{"formula": "intermetallic ZrNbAl6 (112)", "sg": "P4/mmm", "xc": "r²SCAN", "E_vac − E_F [eV]": 3.95}
{"formula": "holmium magnesium germanide (Ho2MgGe2)", "sg": "P4/mbm", "case": "(301) face", "xc": "r²SCAN", "E_vac − E_F [eV]": 3.65}